First-principles data

We ran PBEsol on HSE06 geometries on Ti_i in β-Si3N4 (P6_3/m, hexagonal) (charge 0, spin 1, about Ci symmetry, nucleus: N with 3 Si at 1.73 to 1.74 Å, 3.29 Å from the atom with the most spin, mean of 2 alike) (remark: this charge is never the stable one) and found that its isotropic ¹⁴N hyperfine coupling a is 3.31 MHz, its axial ¹⁴N hyperfine coupling b (A∥ = a + 2b) is 0.42 MHz, its quadrupole coupling eQVzz/h of ¹⁴N is -2.16 MHz and its net spin on the atom (in its Voronoi cell) is 0.033 electrons.
When the V_Ga–Si_Ga complex in wurtzite GaN (P6_3mc, hexagonal) (charge +1, spin 3/2, about C1 symmetry, nucleus: N with 3 Ga at 1.93 to 1.94 Å, with the most spin) is calculated with r²SCAN on HSE06 geometries (remark: a state with opposed spins is lower; the ground state is unsure; in a test radical the isotropic part was over 25% off the all-electron value), the isotropic ¹⁴N hyperfine coupling a is 19.9 MHz and the axial ¹⁴N hyperfine coupling b (A∥ = a + 2b) is 12.7 MHz.
We ran DD-PBE0 on HSE06 geometries on the V_N–V_B complex in cubic BN (charge -1, spin 1/2, about Cs symmetry, nucleus: N with 4 B at 1.56 to 1.59 Å, 2.44 Å from the atom with the most spin) and found that its isotropic ¹⁴N hyperfine coupling a is 7.06 MHz, its axial ¹⁴N hyperfine coupling b (A∥ = a + 2b) is 2.31 MHz, its quadrupole coupling eQVzz/h of ¹⁴N is 0.08 MHz and its net spin on the atom (in its Voronoi cell) is 0.036 electrons.
We ran PBEsol on HSE06 geometries on As_Al in wurtzite AlN (P6_3mc, hexagonal) (charge -3, spin 1/2, about C1 symmetry, nucleus: N with 3 Al at 1.79 to 1.81 Å, 2.57 Å from the atom with the most spin) (remark: this charge is never the stable one) and found that its isotropic ¹⁴N hyperfine coupling a is 36.8 MHz, its axial ¹⁴N hyperfine coupling b (A∥ = a + 2b) is 8.08 MHz, its quadrupole coupling eQVzz/h of ¹⁴N is -0.30 MHz and its net spin on the atom (in its Voronoi cell) is 0.174 electrons.
When interstitial N in C (Fd-3m) (charge 0, spin 1/2, about C2v symmetry, nucleus: N with 3 C at 1.27 to 1.38 Å, part of the defect, 1.27 Å from the atom with the most spin) is calculated with DD-PBE0 on HSE06 geometries, the isotropic ¹⁴N hyperfine coupling a is -9.36 MHz, the axial ¹⁴N hyperfine coupling b (A∥ = a + 2b) is 0.75 MHz, the quadrupole coupling eQVzz/h of ¹⁴N is -7.19 MHz and the net spin on the atom (in its Voronoi cell) is 0.009 electrons.
When Sn_Si in sinoite (Si2N2O) (charge -1, spin 1/2, about C1 symmetry, nucleus: N with 2 Si at 1.68 to 1.69 Å and 1 Sn at 2.11 Å, 2.11 Å from the atom with the most spin) is calculated with r²SCAN on HSE06 geometries (remark: this charge is never the stable one; in a test radical the isotropic part was over 25% off the all-electron value), the isotropic ¹⁴N hyperfine coupling a is 6.82 MHz and the axial ¹⁴N hyperfine coupling b (A∥ = a + 2b) is 0.66 MHz.